Computed values

ZrOsP (space group Pnma)
functional: OFR2
density: 11.34 g/cm³
states at Fermi level: 0.56 per eV per atom

Sr6CaSnB6O18 (space group R-3), neutral oxygen vacancy defect (VO)
functional: r²SCAN
change of the net moment by a vacancy: 0.00 μB

CdCa2SrO4 (space group R-3m)
functional: r²SCAN
bulk modulus: 116 GPa

Mo8Ga7FeO32 (space group Fmm2)
functional: r2SCAN+U
density: 5.92 g/cm³
energy above competing phases: 24 meV/atom

Ti2HfO6 (space group Pbcn)
functional: r²SCAN
density: 6.52 g/cm³
energy above competing phases: 9 meV/atom
cohesive energy: 7.12 eV/atom

BaS3 (space group P-42_1m)
functional: r2SCAN+rVV10
mean electron mass: 0.78 electron masses

Nb8MgCa7F48 (space group P-1)
functional: r²SCAN
remark: the magnetic order is undecided
largest atomic moment: 0.49 μB
magnetisation: 0.09 T
lead of parallel spins over the best other order: 0.0 meV per magnetic atom

(311)-oriented InP surface
functional: r²SCAN
remark: may be polar
surface energy: 0.90 J/m²
experiment: InP (F-43m): surface energy = 0.86 J/m² (single crystal, (110) face, indentation bend fracture)

Sc2CaO4 (space group Cmcm)
functional: r²SCAN
bulk modulus: 162 GPa

Na16Pt7TiH16F64 (space group C2/m)
functional: r²SCAN
net moment: 0.00 μB per atom

GaV2C (space group P6_3/mmc)
functional: r²SCAN
theoretical band gap: 0.00 eV

orthorhombic SrPbO3 (space group Pnma), (001) surface
functional: GGA-PBEsol
surface energy: 0.93 J/m²

Be2SnGeP4 (space group I-4)
functional: r²SCAN
shear modulus: 62 GPa
Young's modulus: 149 GPa

Mg2HgTe3 (space group Cmc21)
functional: HSE
theoretical least direct gap: 2.19 eV
theoretical band gap with spin-orbit coupling: 1.90 eV

CuBiSe2 (space group Pnma)
functional: r2SCAN+rVV10
density: 7.26 g/cm³
energy above competing phases: 25 meV/atom
cohesive energy: 3.31 eV/atom

In5KS7 (space group P2_1/m)
functional: HSE
theoretical band gap: 2.00 eV